Computed values

[r²SCAN+rVV10] Pb2Sb2Te5 (No. 164): crystal density = 7.17 g/cm3, energy relative to the most stable decomposition products = 10 meV atom⁻¹, cohesive energy per atom = 2.98 eV atom⁻¹
[vdW-DF-cx] Tl3TaSe4 (thallium tantalum selenide) (No. 217): crystal density = 7.69 g/cm3, energy relative to the most stable decomposition products = -20 meV atom⁻¹
[DFT (r2SCAN)] BaPb2F6 (barium lead fluoride) (No. 164): crystal density = 6.78 g/cm3, energy relative to the most stable decomposition products = 6 meV atom⁻¹, cohesive energy per atom = 4.53 eV atom⁻¹
[DFT (r2SCAN)] Ag3Sb (silver antimonide) (No. 139): crystal density = 9.55 g/cm3, energy relative to the most stable decomposition products = 47 meV atom⁻¹, cohesive energy per atom = 2.74 eV atom⁻¹, electronic density of states at the Fermi level N(EF) = 0.24 per eV per atom; vs measured: Ag3Sb (dyscrasite): density = 9.74 g/cm³ (natural mineral)
[r²SCAN+U] UO3 (P63/mmc), no spin: crystal density = 10.91 g/cm3; vs measured: UO3 (orthorhombic): density = 7.29 g/cm³ (printed as relative density)
[DFT (r2SCAN)] IrTeO6 (No. 148): crystal density = 7.65 g/cm3, cohesive energy per atom = 4.00 eV atom⁻¹, electronic density of states at the Fermi level N(EF) = 0.076 per eV per atom
[DFT (r2SCAN)] Sc-Co-In compound ScCoIn2 (No. 63): crystal density = 7.25 g/cm3, energy relative to the most stable decomposition products = 87 meV atom⁻¹, cohesive energy per atom = 3.65 eV atom⁻¹, electronic density of states at the Fermi level N(EF) = 0.34 per eV per atom
[r²SCAN+rVV10] Cs2P3 (cesium phosphide) (No. 167): crystal density = 3.48 g/cm3, energy relative to the most stable decomposition products = 19 meV atom⁻¹, cohesive energy per atom = 3.04 eV atom⁻¹